NbNiAs in Pnma, #62
functional: the RPA on formation and cohesion (on r2SCAN's orbitals)
RPA atomization energy per atom: 5.28 eV per atom
compound formation energy from RPA total energies: -0.60 eV per atom

Co$_{4}$GaGe$_{3}$ in R3, #146, (10$\bar{1}$1) surface
functional: r2SCAN
surface energy σ: 1.4 J m-2